DFT results

Crystal; Space group; System; Theory; Result
ZrS3; No. 11; Cl_{S}, site 2e at 0.74 0.25 0.45; HSE06; "trap level E_t − E_v (+/0) 1.86 eV; trap depth E_c − E_t (+/0) 0.12 eV"
MgZnSe2; No. 122; Se_{i}, in the growth that favours it most; r2SCAN+rVV10 with HSE06 band edges; formation energy with the Fermi level at midgap 1.65 eV
LaMnIrGe2(001) surface; No. 119; terminated by La over Ge and, on the other side, terminated by Ge over MnIr; r2SCAN; "surface energy averaged over both terminations 1.39 J m-2; azimuthally averaged mean surface stress (tensile > 0) 0.8 N/m"
Zn4BeS5(1110) surface; No. 119; terminated by Zn4BeS5 over Zn4BeS5; r2SCAN; "out-of-plane displacement of outer zinc atoms (positive away from the slab centre) -0.39 Å; out-of-plane displacement of outer beryllium atoms (positive away from the slab centre) -0.53 Å"